## SrCa2BiP in P4/mmm
r2SCAN+rVV10 results
bulk modulus: 38 GPa